First-principles data

With r2SCAN+rVV10//rev-vdW-DF2, we obtain for Al(acac)(CH3)2 on the Rh(100) surface (acac: acetylacetonate) (remark: the same calculation in rev-vdW-DF2 missed its lab check on binding energies) a Gibbs adsorption energy within the harmonic approximation at 200 °C and 10 Pa of -1.43 eV, a Gibbs adsorption energy within the harmonic approximation at 300 °C and 10 Pa of -1.09 eV and a Gibbs adsorption energy within the harmonic approximation at 400 °C and 10 Pa of -0.76 eV. With hybrid DFT (HSE06), we obtain for an adatom of vanadium on free-standing monolayer 2H-WS2 (remark: such values missed their lab check) a (2+/+) level relative to the valence band maximum of -0.17 eV, a (2+/+) level's depth below the conduction band minimum of 2.54 eV, a position of the +2/+1 defect transition level relative to E_vac of -6.29 eV, a (+/0) level relative to the valence band maximum of 1.56 eV, a (+/0) level's depth below the conduction band minimum of 0.80 eV and a position of the +1/0 defect transition level relative to E_vac of -4.55 eV.